Relaxed structures from a DFT study of an O vacancy holding one H in amorphous Ga-Sn oxide (Ga:Sn = 1:1)

They can include metastable forms and reference structures, such as a clean host or a free molecule. Learned potentials proposed many of the starting structures, and made any amorphous part.

A periodic cell (Ga28O98Sn28), relaxed in r2SCAN:
154
Lattice="12.3987 0 0 0 12.3987 0 0 0 12.3987" pbc="T T T"
Sn 8.483 8.698 0.021
O 12.168 5.938 0.234
O 0.505 10.935 0.177
Sn 3.66 10.066 0.277
O 9.382 4.86 0.422
Ga 11.266 10.075 0.397
Ga 3.023 4.514 0.539
Sn 6.188 0.709 0.666
Sn 1.209 7.418 0.705
O 1.379 3.691 0.774
Sn 9.343 2.705 0.888
O 11.304 3.126 0.87
O 9.602 0.664 0.981
O 7.361 2.426 1.029
Ga 1.39 12.299 0.966
Ga 5.817 8.074 1.323
O 12.01 8.568 1.341
O 7.127 5.111 1.425
O 2.377 8.896 1.451
O 7.175 9.391 1.48
O 2.931 11.507 1.599
O 4.989 1.965 1.723
O 4.461 4.574 1.675
Ga 6.111 3.555 1.825
Sn 12.361 4.699 1.857
O 8.995 7.632 1.926
O 0.438 1.015 1.997
O 4.748 9.659 2.166
O 10.713 10.638 2.174
O 7.165 12.225 2.166
O 1.49 6.063 2.308
Sn 8.917 5.635 2.386
Ga 9.291 11.904 2.456
O 5.534 7.062 2.846
O 9.25 3.634 2.865
O 10.961 5.811 2.888
Sn 6.401 10.608 3.034
Ga 3.989 2.041 3.222
Sn 11.87 9.352 3.178
Ga 4.786 5.397 3.262
Sn 3.032 10.374 3.284
O 2.649 3.271 3.374
Sn 1.177 1.946 3.534
O 12.201 3.459 3.51
O 9.914 0.783 3.589
O 8.453 10.608 3.638
O 0.883 10.727 3.616
O 6.053 4.045 3.703
Sn 8.544 8.555 3.653
O 2.835 0.666 3.812
Ga 2.051 6.801 3.979
O 0.438 7.822 4
O 4.823 11.315 4.047
O 8.319 6.558 4.232
Ga 10.502 3.499 4.275
O 2.987 8.594 4.327
O 6.665 8.95 4.277
O 10.427 8.456 4.363
O 3.738 6.209 4.477
O 5.181 1.701 4.573
Ga 5.171 7.782 4.652
Sn 11.491 6.556 4.83
Ga 6.59 2.93 5.133
O 1.019 5.771 5.249
O 0.508 1.145 5.252
O 7.754 1.443 5.435
O 10.405 5.002 5.391
O 2.733 11.045 5.399
Sn 4.129 0.227 5.483
Sn 9.691 0.506 5.477
Sn 0.632 11.505 5.542
O 10.32 2.414 5.796
O 7.912 4.19 5.937
Ga 7.684 5.997 5.92
O 11.061 11.466 5.862
O 5.918 6.541 5.953
O 4.773 9.02 6.095
O 0.718 9.546 6.164
Sn 2.747 9.146 6.368
O 3.132 1.658 6.638
Ga 1.785 5.155 6.785
O 11.395 7.217 6.777
O 5.866 2.637 6.868
O 5.575 11.98 6.853
Ga 1.184 1.607 6.983
Ga 9.358 3.527 6.956
O 3.565 4.746 6.955
O 1.007 3.446 7.121
O 8.705 12.164 7.085
O 2.784 7.265 7.176
Sn 7.072 1.039 7.304
O 1.379 12.178 7.337
Ga 4.164 3.042 7.377
Ga 11.948 8.882 7.409
O 8.556 6.764 7.479
O 7.702 9.704 7.602
Sn 4.677 6.431 7.697
Sn 5.585 9.996 7.681
O 10.574 4.447 8.047
Ga 10.312 6.268 7.976
O 3.437 10.173 7.986
O 8.473 2.454 8.166
Ga 9.161 10.757 8.182
O 11.994 1.646 8.299
O 10.441 9.424 8.278
O 5.834 8 8.413
O 0.981 5.516 8.523
O 5.713 5.091 8.627
Ga 7.678 8.075 8.587
O 0.877 8.868 8.683
Ga 2.402 11.457 8.836
Sn 12.343 3.643 8.855
O 4.164 2.879 9.177
O 6.737 1.006 9.255
Sn 1.603 7.208 9.364
Ga 11.751 0.256 9.505
O 5.934 10.509 9.525
O 3.61 0.228 9.59
O 3.523 6.822 9.615
O 11.095 6.894 9.552
O 9.926 11.912 9.551
O 0.767 11.504 9.694
Ga 7.845 2.453 9.915
O 1.321 2.704 10.117
Ga 5.104 4.208 10.145
Ga 10.4 8.579 10.107
O 8.509 8.757 10.109
O 8.798 5.643 10.371
Sn 5.546 12.16 10.395
Sn 3.197 1.919 10.691
O 11.584 4.039 10.681
O 6.802 3.645 10.805
O 11.469 9.787 10.921
Ga 0.914 10.035 10.886
O 2.758 10.242 10.914
O 11.476 0.875 11.24
O 9.121 2.132 11.214
O 1.139 8.02 11.156
O 5.432 5.659 11.342
Sn 10.588 5.753 11.319
Ga 4.156 6.927 11.333
Sn 9.397 0.069 11.459
O 5.075 1.413 11.457
O 3.686 3.709 11.456
O 7.384 12.371 11.556
Sn 7.394 5.403 11.755
Sn 0.24 2.464 11.879
O 10.127 7.703 11.863
O 1.888 1.176 12.082
O 4.718 8.391 12.233
O 9.417 10.512 12.337
O 5.147 11.383 12.304
O 2.761 6.255 12.358
O 7.086 7.328 12.355

A periodic cell (Ga28HO97Sn28, charge +1), relaxed in r2SCAN:
154
Lattice="12.3987 0 0 0 12.3987 0 0 0 12.3987" pbc="T T T"
O 7.111 7.367 0.007
Sn 8.499 8.755 0.095
O 0.51 10.943 0.146
O 12.183 5.949 0.22
Sn 3.651 10.065 0.272
O 9.412 4.915 0.43
Ga 11.31 10.017 0.388
Ga 3.028 4.517 0.551
Sn 6.111 0.703 0.656
Sn 1.227 7.416 0.704
O 1.372 3.704 0.773
Sn 9.315 2.803 0.865
O 11.317 3.118 0.888
Ga 1.422 12.289 0.906
O 9.742 0.777 1.015
O 7.37 2.33 1.144
Ga 5.827 8.129 1.338
O 7.163 5.088 1.415
O 12.009 8.554 1.381
O 2.37 8.912 1.447
O 7.132 9.525 1.425
O 2.936 11.528 1.594
O 4.945 1.987 1.687
O 4.478 4.575 1.669
Ga 6.124 3.554 1.823
Sn 12.353 4.718 1.859
O 8.95 7.729 2.002
O 0.321 0.803 2.125
O 4.752 9.698 2.177
O 10.931 10.759 2.221
H 6.669 12.235 2.17
Ga 10.915 0.181 2.302
O 1.492 6.067 2.309
Sn 8.927 5.699 2.434
O 9.251 3.683 2.838
O 5.529 7.075 2.828
O 10.977 5.871 2.868
Sn 6.446 10.623 3.087
Ga 3.983 2.046 3.209
Ga 4.807 5.41 3.246
Sn 11.936 9.329 3.231
O 2.637 3.275 3.32
Sn 3.065 10.382 3.29
O 12.207 3.436 3.482
O 10.272 1.204 3.64
Sn 1.185 1.967 3.584
O 0.959 10.704 3.633
O 6.061 4.043 3.694
O 8.385 10.713 3.748
O 2.813 0.683 3.791
Sn 8.578 8.66 3.772
Ga 2.059 6.775 3.991
O 0.454 7.783 4.063
O 4.841 11.351 4.054
Ga 10.484 3.278 4.245
O 8.377 6.609 4.292
O 3.015 8.593 4.335
O 6.634 8.925 4.265
O 10.473 8.491 4.388
O 5.181 1.704 4.547
O 3.748 6.195 4.473
Ga 5.148 7.779 4.651
Sn 11.497 6.465 4.844
Ga 6.601 2.923 5.119
O 1.036 5.711 5.244
O 0.528 1.15 5.278
O 10.436 4.865 5.337
Sn 9.648 0.447 5.373
O 7.749 1.369 5.356
O 2.764 11.064 5.418
Sn 4.155 0.239 5.508
Sn 0.661 11.504 5.543
O 11.056 11.421 5.554
O 10.283 2.331 5.879
O 7.9 4.18 5.925
Ga 7.673 5.995 5.928
O 5.91 6.54 5.955
O 4.778 9.022 6.112
O 0.724 9.554 6.173
Sn 2.757 9.148 6.377
O 3.149 1.656 6.654
O 5.889 2.581 6.848
Ga 1.808 5.14 6.79
O 11.377 7.184 6.771
Ga 9.374 3.539 6.933
O 5.604 11.986 6.87
Ga 1.195 1.601 7.017
O 3.587 4.736 6.962
O 1.019 3.437 7.119
O 8.774 12.164 7.082
O 2.787 7.262 7.186
Sn 7.13 1.022 7.304
O 1.359 12.169 7.347
Ga 4.203 3.039 7.392
Ga 11.947 8.851 7.398
O 8.543 6.764 7.491
O 7.699 9.714 7.605
Sn 4.694 6.425 7.706
Sn 5.589 9.995 7.69
Ga 10.289 6.275 8.003
O 3.437 10.182 7.997
O 10.567 4.458 8.051
O 8.454 2.483 8.161
Ga 9.144 10.758 8.228
O 12.012 1.65 8.327
O 10.457 9.449 8.264
O 5.837 7.998 8.426
O 0.982 5.517 8.515
O 5.732 5.069 8.618
Ga 7.678 8.084 8.598
O 0.874 8.86 8.684
Sn 12.335 3.66 8.829
Ga 2.4 11.456 8.849
O 4.208 2.87 9.19
O 6.806 0.962 9.275
Sn 1.629 7.204 9.348
Ga 11.742 0.261 9.529
O 5.93 10.504 9.539
O 3.593 0.245 9.607
O 3.54 6.806 9.62
O 11.09 6.915 9.56
O 9.915 11.918 9.6
O 0.765 11.516 9.704
Ga 7.848 2.471 9.913
O 1.343 2.735 10.103
Ga 10.385 8.599 10.105
O 8.514 8.8 10.1
Ga 5.131 4.218 10.157
O 8.805 5.679 10.374
Sn 5.538 12.168 10.372
Sn 3.199 1.945 10.696
O 11.579 4.063 10.665
O 6.825 3.659 10.843
Ga 0.926 10.007 10.841
O 11.496 9.761 10.912
O 2.76 10.253 10.902
O 9.094 2.135 11.243
O 1.171 8.011 11.151
O 11.492 0.908 11.256
O 5.456 5.69 11.328
Sn 10.595 5.801 11.324
Ga 4.164 6.942 11.341
O 5.098 1.437 11.429
Sn 9.408 0.075 11.524
O 3.699 3.725 11.461
O 7.399 12.337 11.667
Sn 0.22 2.553 11.818
Sn 7.403 5.457 11.76
O 10.117 7.739 11.89
O 1.868 1.254 12.147
O 4.725 8.409 12.238
O 5.095 11.416 12.269
O 2.782 6.26 12.375
O 9.505 10.526 12.374

A periodic cell (Ga28HO97Sn28, charge +1), relaxed in HSE06:
154
Lattice="12.3987 0 0 0 12.3987 0 0 0 12.3987" pbc="T T T"
Sn 8.486 8.739 0.071
O 0.484 10.963 0.127
O 12.171 5.949 0.219
Sn 3.644 10.053 0.284
O 9.425 4.898 0.443
Ga 11.306 10.012 0.384
Ga 3.034 4.507 0.553
Sn 6.118 0.691 0.656
Sn 1.226 7.405 0.692
O 1.365 3.719 0.761
Sn 9.324 2.797 0.869
O 11.322 3.12 0.88
Ga 1.409 12.289 0.895
O 9.762 0.778 1.014
O 7.386 2.317 1.147
Ga 5.826 8.108 1.317
O 7.178 5.066 1.407
O 12.018 8.556 1.373
O 2.359 8.895 1.421
O 7.111 9.505 1.385
O 2.904 11.502 1.599
O 4.978 1.965 1.71
O 4.483 4.546 1.677
Ga 6.14 3.535 1.835
Sn 12.351 4.718 1.85
O 8.925 7.702 1.983
O 0.321 0.79 2.139
O 4.735 9.698 2.177
O 10.95 10.759 2.219
H 6.673 12.21 2.155
Ga 10.908 0.175 2.322
O 1.47 6.076 2.308
Sn 8.94 5.688 2.42
O 9.267 3.684 2.84
O 5.529 7.069 2.808
O 10.981 5.863 2.864
Sn 6.433 10.588 3.062
Ga 3.99 2.034 3.211
Ga 4.822 5.41 3.233
Sn 11.949 9.327 3.212
O 2.632 3.244 3.3
Sn 3.076 10.411 3.312
O 12.215 3.43 3.467
Sn 1.186 1.953 3.575
O 10.273 1.185 3.668
O 6.067 4.037 3.699
Sn 8.57 8.632 3.737
O 0.957 10.693 3.664
O 8.364 10.651 3.675
O 2.824 0.675 3.792
Ga 2.058 6.781 3.984
O 4.856 11.355 4.047
O 0.46 7.799 4.067
O 6.629 8.9 4.24
Ga 10.502 3.332 4.254
O 8.372 6.601 4.275
O 10.472 8.484 4.338
O 3.022 8.617 4.338
O 3.753 6.213 4.44
O 5.183 1.708 4.558
Ga 5.141 7.78 4.644
Sn 11.504 6.494 4.831
Ga 6.609 2.926 5.133
O 0.553 1.15 5.273
O 10.45 4.91 5.326
O 1.039 5.737 5.252
Sn 9.691 0.506 5.429
O 7.774 1.394 5.392
O 2.776 11.078 5.418
Sn 4.165 0.243 5.504
Sn 0.669 11.508 5.558
O 11.073 11.471 5.624
O 10.297 2.383 5.886
O 7.904 4.197 5.944
Ga 7.672 6.009 5.923
O 5.905 6.546 5.953
O 4.789 9.047 6.108
O 0.747 9.573 6.206
Sn 2.774 9.16 6.373
O 3.165 1.661 6.648
Ga 1.804 5.139 6.788
O 11.368 7.21 6.755
O 5.89 2.582 6.854
O 5.606 11.991 6.864
Ga 1.212 1.613 7.009
Ga 9.35 3.539 6.966
O 3.581 4.743 6.958
O 1.021 3.442 7.133
O 8.779 12.185 7.094
O 2.82 7.285 7.182
Sn 7.12 1.022 7.312
O 1.375 12.189 7.344
Ga 4.206 3.051 7.395
Ga 11.954 8.857 7.409
O 8.543 6.779 7.486
O 7.695 9.748 7.639
Sn 4.692 6.437 7.698
Sn 5.584 10.004 7.692
O 10.571 4.465 8.041
Ga 10.294 6.282 7.979
O 3.434 10.198 7.987
O 8.441 2.474 8.18
Ga 9.163 10.777 8.228
O 12.027 1.659 8.338
O 10.457 9.455 8.27
O 5.841 8.006 8.402
O 0.984 5.527 8.512
O 5.697 5.072 8.612
Ga 7.678 8.102 8.591
O 0.87 8.834 8.693
Sn 12.336 3.663 8.831
Ga 2.394 11.466 8.844
O 4.193 2.869 9.192
O 6.789 0.95 9.277
Sn 1.638 7.197 9.351
Ga 11.749 0.274 9.543
O 5.886 10.514 9.536
O 3.576 0.247 9.63
O 3.538 6.812 9.62
O 11.056 6.902 9.558
O 9.925 11.92 9.621
O 0.751 11.497 9.682
Ga 7.832 2.449 9.93
O 1.343 2.749 10.112
Ga 10.378 8.586 10.106
O 8.508 8.776 10.112
Ga 5.123 4.214 10.153
O 8.797 5.648 10.407
Sn 5.518 12.165 10.384
Sn 3.193 1.947 10.701
O 11.582 4.072 10.657
O 6.815 3.656 10.835
Ga 0.923 10.003 10.841
O 11.503 9.724 10.92
O 2.747 10.256 10.929
O 1.184 7.989 11.145
O 11.494 0.935 11.254
O 9.081 2.117 11.257
O 5.45 5.682 11.324
Sn 10.583 5.793 11.327
Ga 4.157 6.933 11.342
O 5.088 1.424 11.441
Sn 9.404 0.07 11.536
O 3.699 3.714 11.463
O 7.397 12.335 11.67
Sn 0.221 2.567 11.814
Sn 7.388 5.441 11.765
O 10.102 7.724 11.89
O 1.859 1.264 12.149
O 4.712 8.4 12.238
O 5.08 11.418 12.276
O 2.786 6.248 12.384
O 7.107 7.35 12.391
O 9.502 10.511 12.363

A periodic cell (Ga28O98Sn28), relaxed in HSE06:
154
Lattice="12.3987 0 0 0 12.3987 0 0 0 12.3987" pbc="T T T"
Sn 8.476 8.687 0.008
O 12.155 5.937 0.237
O 0.484 10.95 0.161
Sn 3.656 10.051 0.292
O 9.396 4.846 0.436
Ga 11.264 10.061 0.39
Ga 3.029 4.505 0.543
Sn 6.191 0.703 0.664
Sn 1.21 7.408 0.698
O 1.371 3.703 0.766
Sn 9.351 2.696 0.89
O 11.308 3.117 0.864
O 9.595 0.654 0.981
O 7.375 2.414 1.037
Ga 1.383 12.299 0.954
Ga 5.824 8.064 1.312
O 12.025 8.568 1.34
O 7.143 5.092 1.419
O 2.374 8.875 1.429
O 7.163 9.385 1.446
O 2.903 11.479 1.604
O 5.012 1.954 1.734
O 4.467 4.557 1.682
Ga 6.124 3.542 1.835
Sn 12.358 4.699 1.851
O 8.971 7.615 1.922
O 0.455 1.001 2.014
O 4.738 9.661 2.172
O 10.719 10.626 2.165
O 7.148 12.201 2.153
O 1.468 6.073 2.31
Sn 8.929 5.626 2.378
Ga 9.294 11.883 2.454
O 5.55 7.061 2.836
O 9.268 3.637 2.863
O 10.963 5.802 2.889
Sn 6.397 10.589 3.015
Ga 4.001 2.033 3.221
Sn 11.88 9.353 3.165
Ga 4.802 5.403 3.251
Sn 3.045 10.403 3.306
O 2.653 3.249 3.362
Sn 1.187 1.941 3.529
O 12.211 3.455 3.495
O 9.881 0.751 3.604
Sn 8.547 8.537 3.64
O 8.443 10.572 3.594
O 0.878 10.717 3.645
O 6.055 4.041 3.707
O 2.853 0.662 3.811
Ga 2.049 6.816 3.974
O 0.435 7.834 4.007
O 4.837 11.316 4.047
O 8.326 6.552 4.228
Ga 10.52 3.53 4.277
O 10.43 8.454 4.329
O 2.973 8.623 4.329
O 6.672 8.939 4.254
O 3.747 6.24 4.444
O 5.183 1.705 4.581
Ga 5.181 7.783 4.65
Sn 11.497 6.572 4.824
Ga 6.592 2.933 5.146
O 0.538 1.149 5.246
O 1.025 5.797 5.259
O 10.426 5.024 5.384
O 2.74 11.063 5.399
Sn 4.138 0.233 5.479
Sn 9.693 0.524 5.489
O 7.757 1.456 5.461
Sn 0.635 11.512 5.552
O 10.311 2.428 5.785
Ga 7.687 6.004 5.919
O 11.074 11.51 5.879
O 7.916 4.199 5.951
O 5.919 6.547 5.953
O 4.782 9.043 6.083
O 0.736 9.568 6.196
Sn 2.76 9.159 6.36
O 3.145 1.662 6.636
Ga 1.782 5.156 6.786
O 11.38 7.234 6.764
O 5.576 11.987 6.848
O 5.864 2.634 6.874
Ga 1.198 1.619 6.976
Ga 9.347 3.515 6.969
O 3.561 4.754 6.95
O 1.01 3.452 7.136
O 8.711 12.18 7.09
O 2.82 7.289 7.17
Sn 7.065 1.039 7.312
O 1.385 12.196 7.333
Ga 4.166 3.053 7.382
Ga 11.954 8.879 7.419
O 8.553 6.775 7.476
O 7.696 9.734 7.627
Sn 4.675 6.444 7.691
Sn 5.579 10.007 7.677
O 10.578 4.444 8.034
Ga 10.312 6.267 7.959
O 3.433 10.191 7.971
O 8.459 2.449 8.178
Ga 9.175 10.773 8.181
O 12.014 1.657 8.318
O 10.444 9.434 8.279
O 5.836 8.011 8.385
O 0.983 5.528 8.523
O 5.68 5.097 8.624
Ga 7.676 8.093 8.577
O 0.874 8.837 8.69
Ga 2.396 11.471 8.823
Sn 12.344 3.648 8.858
O 4.15 2.881 9.181
O 6.728 0.993 9.257
Sn 1.613 7.2 9.375
Ga 11.758 0.266 9.52
O 5.891 10.52 9.517
O 3.592 0.23 9.614
O 3.523 6.832 9.62
O 11.06 6.881 9.55
O 9.933 11.913 9.57
O 0.759 11.488 9.678
Ga 7.832 2.437 9.926
O 1.323 2.727 10.129
Ga 5.1 4.207 10.144
Ga 10.393 8.569 10.106
O 8.505 8.735 10.112
O 8.792 5.619 10.405
Sn 5.529 12.157 10.405
Sn 3.193 1.923 10.697
O 11.584 4.053 10.673
O 6.798 3.647 10.799
O 11.479 9.752 10.925
Ga 0.915 10.032 10.888
O 2.749 10.233 10.943
O 11.476 0.901 11.239
O 9.104 2.113 11.225
O 1.145 7.995 11.155
O 5.432 5.655 11.338
Sn 10.578 5.749 11.326
Ga 4.152 6.92 11.339
Sn 9.386 0.062 11.466
O 5.069 1.404 11.462
O 3.69 3.7 11.461
O 7.375 12.366 11.557
Sn 7.383 5.393 11.763
Sn 0.239 2.48 11.87
O 10.114 7.693 11.866
O 1.878 1.192 12.082
O 4.714 8.381 12.241
O 9.418 10.495 12.319
O 5.124 11.39 12.308
O 2.764 6.243 12.367
O 7.089 7.314 12.352

A periodic cell (Ga28HO97Sn28, net moment 1 μB), relaxed in r2SCAN:
154
Lattice="12.3987 0 0 0 12.3987 0 0 0 12.3987" pbc="T T T"
O 9.489 10.433 0.015
O 0.57 10.801 0.041
O 12.088 5.826 0.158
Sn 3.519 9.918 0.279
Ga 11.338 9.984 0.322
O 9.307 4.835 0.482
Sn 1.138 7.282 0.549
Ga 2.962 4.395 0.599
Sn 5.889 0.8 0.752
O 1.304 3.56 0.841
O 11.187 3.082 0.891
Ga 1.355 12.194 0.861
Sn 9.223 2.701 1.04
O 7.041 9.448 0.985
O 9.461 0.645 1.212
Ga 5.752 8.009 1.159
O 7.238 2.352 1.262
O 11.952 8.436 1.297
O 2.264 8.689 1.333
O 7.051 5.035 1.496
O 2.822 11.349 1.56
O 4.41 4.632 1.71
O 0.303 0.96 1.784
Sn 12.23 4.648 1.812
O 8.885 7.672 1.874
O 4.791 1.975 1.953
Ga 5.96 3.512 2.006
O 4.739 9.557 2.004
O 11.088 10.697 2.133
H 6.777 12.228 2.05
O 1.367 5.942 2.24
Sn 8.843 5.67 2.388
Sn 6.429 10.505 2.547
Ga 9.828 11.904 2.618
O 5.614 7.129 2.807
O 10.899 5.832 2.886
O 9.19 3.666 2.979
Sn 12.196 9.325 3.068
O 8.505 10.641 3.119
Sn 1.138 1.895 3.292
Ga 4.805 5.529 3.262
O 2.732 0.565 3.548
O 2.619 3.197 3.485
O 12.135 3.412 3.457
Sn 3.096 10.871 3.489
Sn 8.661 8.628 3.605
O 0.947 10.81 3.706
Ga 3.942 1.939 3.764
O 5.97 4.151 3.837
O 5.072 11.424 3.765
O 10.123 0.697 3.914
Ga 1.959 6.515 3.903
O 0.62 7.82 4.073
O 6.755 9.105 4.07
O 8.379 6.664 4.246
O 10.574 8.558 4.223
Ga 10.519 3.613 4.343
O 3.321 8.915 4.257
O 5.624 1.649 4.441
O 3.668 6.344 4.39
Ga 5.128 8.06 4.507
Sn 11.49 6.649 4.79
Sn 6.404 12.304 5.006
O 0.598 1.212 5.134
Ga 6.668 3.054 5.225
O 0.908 5.62 5.201
O 10.411 5.129 5.433
O 2.824 11.212 5.49
O 7.869 1.444 5.596
Sn 0.812 11.628 5.655
Sn 10.035 0.611 5.85
O 10.32 2.579 5.899
Ga 7.63 6.122 5.888
O 5.868 6.678 5.862
O 7.93 4.3 5.957
O 3.436 2.267 6.076
O 4.971 9.209 6.119
O 0.837 9.663 6.232
O 11.287 11.521 6.199
Sn 2.91 9.327 6.284
Ga 1.775 1.805 6.529
O 11.429 7.367 6.708
Ga 1.636 5.007 6.766
O 5.993 2.657 6.925
O 3.455 4.935 6.896
O 5.957 12.004 6.957
Ga 9.309 3.647 7.054
O 0.933 3.311 7.163
O 2.82 7.51 7.185
Ga 4.328 3.324 7.346
O 8.831 12.241 7.274
O 1.574 0.179 7.364
O 8.573 6.779 7.445
Ga 11.957 9.058 7.377
Sn 7.209 1.164 7.578
Sn 4.626 6.506 7.642
O 7.718 9.7 7.636
Ga 10.399 6.313 7.839
Sn 5.618 10.037 7.805
O 3.496 10.273 8.021
O 10.578 4.5 8.055
O 8.473 2.608 8.335
O 10.412 9.424 8.277
Ga 9.108 10.743 8.349
O 5.533 4.928 8.428
O 0.867 5.514 8.413
O 11.398 1.601 8.464
O 5.842 7.973 8.464
Ga 7.69 8.048 8.564
O 0.787 8.91 8.746
Sn 12.191 3.406 8.844
Ga 2.41 11.592 8.77
O 4.048 2.882 9.108
Sn 1.613 7.194 9.153
O 6.824 1.025 9.487
O 3.485 6.682 9.524
O 11.015 6.812 9.505
O 3.654 0.23 9.625
Ga 11.619 0.199 9.602
O 6.081 10.56 9.616
O 0.708 11.488 9.552
O 9.79 11.814 9.762
O 1.175 2.521 10.106
Ga 7.883 2.509 10.104
Ga 5.02 4.175 10.104
Ga 10.427 8.493 10.051
O 8.518 8.717 10.099
O 8.694 5.425 10.391
Sn 5.518 12.145 10.521
Sn 3.109 1.912 10.643
O 11.502 3.909 10.684
Ga 0.927 9.915 10.667
O 6.674 3.58 10.899
O 11.482 9.684 10.867
O 2.752 10.179 10.851
O 1.165 7.874 11.013
Sn 10.509 5.626 11.242
O 5.393 5.651 11.2
Ga 4.019 6.819 11.271
O 11.395 0.71 11.403
O 9.066 2.084 11.427
O 3.593 3.679 11.443
O 4.991 1.463 11.484
Sn 9.296 12.393 11.664
Sn 7.299 5.311 11.815
O 10.111 7.581 11.804
O 7.275 12.342 11.826
Sn 0.155 2.325 11.955
O 1.881 1.116 12.06
O 4.631 8.296 12.098
O 2.691 6.096 12.322
O 7.082 7.22 12.335
Sn 8.492 8.618 12.289
O 4.949 11.427 12.366

A periodic cell (Ga28HO97Sn28, net moment 1 μB), relaxed in HSE06:
154
Lattice="12.3987 0 0 0 12.3987 0 0 0 12.3987" pbc="T T T"
O 0.563 10.819 0.044
O 12.085 5.842 0.174
Sn 3.544 9.904 0.285
Ga 11.349 9.976 0.329
O 9.325 4.827 0.482
Ga 2.968 4.397 0.604
Sn 1.153 7.278 0.553
Sn 5.941 0.783 0.719
O 1.3 3.579 0.825
O 11.199 3.076 0.884
Ga 1.373 12.194 0.863
Sn 9.241 2.696 1.019
O 7.075 9.436 1.013
O 9.467 0.637 1.191
O 7.263 2.346 1.243
Ga 5.773 8.009 1.166
O 11.989 8.446 1.308
O 2.297 8.666 1.311
O 7.074 5.03 1.477
O 2.819 11.314 1.563
O 4.417 4.603 1.723
O 0.328 0.961 1.791
Sn 12.232 4.646 1.806
O 4.847 1.953 1.914
O 8.893 7.646 1.874
Ga 5.991 3.514 1.988
O 4.767 9.551 1.994
H 6.791 12.216 2.045
O 11.072 10.673 2.143
O 1.36 5.936 2.242
Sn 8.858 5.656 2.379
Sn 6.436 10.496 2.56
Ga 9.804 11.881 2.594
O 5.611 7.123 2.807
O 10.904 5.812 2.892
O 9.206 3.662 2.952
Sn 12.168 9.307 3.086
O 8.498 10.616 3.12
Sn 1.127 1.885 3.309
Ga 4.811 5.521 3.258
O 12.135 3.405 3.446
O 2.715 0.543 3.513
O 2.622 3.158 3.451
Sn 3.079 10.861 3.49
Ga 3.945 1.898 3.616
Sn 8.65 8.603 3.587
O 0.933 10.774 3.719
O 5.057 11.425 3.739
O 5.991 4.146 3.817
O 10.057 0.685 3.884
Ga 1.943 6.493 3.91
O 0.6 7.801 4.075
O 6.758 9.09 4.063
O 8.367 6.649 4.234
O 10.555 8.53 4.214
Ga 10.517 3.608 4.328
O 3.333 8.93 4.268
O 3.658 6.34 4.365
O 5.544 1.664 4.471
Ga 5.127 8.059 4.507
Sn 11.484 6.632 4.796
Sn 6.338 12.329 5.004
O 0.601 1.203 5.134
Ga 6.628 3.062 5.234
O 0.902 5.619 5.222
O 10.405 5.114 5.417
O 2.801 11.215 5.477
O 7.811 1.441 5.58
Sn 0.795 11.618 5.65
Sn 9.993 0.601 5.805
O 10.283 2.559 5.872
Ga 7.621 6.123 5.885
O 5.858 6.688 5.865
O 7.911 4.303 5.967
O 4.978 9.243 6.112
O 11.266 11.541 6.146
O 3.374 2.281 6.177
Sn 2.921 9.347 6.287
O 0.843 9.67 6.255
Ga 1.721 1.809 6.57
O 11.405 7.357 6.705
Ga 1.627 5.007 6.791
O 5.968 2.669 6.935
O 3.443 4.957 6.929
Ga 9.303 3.641 7.043
O 5.96 12.009 6.953
O 0.888 3.329 7.192
O 2.857 7.545 7.198
O 8.83 12.269 7.261
O 1.531 0.16 7.359
Ga 4.298 3.331 7.377
O 8.562 6.795 7.439
Ga 11.972 9.024 7.388
Sn 7.191 1.178 7.564
Sn 4.628 6.52 7.65
O 7.725 9.734 7.664
Sn 5.621 10.046 7.799
Ga 10.377 6.314 7.852
O 10.568 4.501 8.043
O 3.499 10.306 8.006
O 8.459 2.603 8.323
O 10.429 9.441 8.275
Ga 9.138 10.771 8.326
O 5.52 4.953 8.446
O 0.878 5.543 8.431
O 5.853 7.99 8.436
O 11.419 1.618 8.506
Ga 7.696 8.072 8.562
O 0.794 8.892 8.755
Ga 2.404 11.61 8.756
Sn 12.175 3.421 8.874
O 4.063 2.892 9.143
Sn 1.635 7.201 9.175
O 6.817 1.012 9.469
O 3.502 6.713 9.538
O 10.992 6.822 9.509
O 3.631 0.243 9.642
Ga 11.64 0.207 9.621
O 6.03 10.56 9.612
O 0.722 11.49 9.569
O 9.813 11.819 9.76
Ga 7.878 2.484 10.096
O 1.181 2.555 10.135
Ga 5.039 4.179 10.117
Ga 10.431 8.508 10.053
O 8.525 8.71 10.108
O 8.707 5.462 10.415
Sn 5.497 12.146 10.509
Sn 3.115 1.925 10.661
O 11.5 3.944 10.691
Ga 0.942 9.924 10.688
O 6.705 3.596 10.883
O 11.503 9.673 10.877
O 2.761 10.169 10.88
O 1.173 7.864 11.022
O 5.404 5.644 11.224
Sn 10.514 5.65 11.254
Ga 4.035 6.818 11.284
O 11.405 0.73 11.41
O 9.066 2.068 11.416
O 5.008 1.453 11.478
O 3.617 3.67 11.468
Sn 9.31 12.388 11.654
Sn 7.313 5.32 11.812
O 10.119 7.599 11.814
O 7.293 12.334 11.797
Sn 0.171 2.329 11.961
O 1.89 1.127 12.067
O 4.656 8.29 12.106
O 2.704 6.094 12.33
O 7.099 7.223 12.338
Sn 8.498 8.619 12.281
O 9.502 10.431 12.397
O 4.963 11.433 12.361
